{"formula": "amorphous InGaZnO4", "case": "O atom (bonded to 2 In and 1 Ga; to 2 In and 2 Ga without the defect; 3.17 Å from the defect) at an O vacancy (charge +2; the missing O was bonded to 1 In, 1 Ga and 1 Zn; nearest metals In at 2.1 Å, Zn at 2.2 Å, Ga at 2.4 Å, Zn at 2.9 Å and Zn at 3.0 Å)", "xc": "DFT-r2SCAN", "remark": "not checked against measurements; a learned potential made the glass; without the cell's charged background, about 0.2 eV higher per unit of positive charge; with the core hole its sign may differ", "initial-state oxygen 1s core-electron binding energy minus its mean value in the film without defects [eV]": -0.06, "initial-state oxygen 1s core-electron binding energy minus that of the same atom without the defect [eV]": 0.04}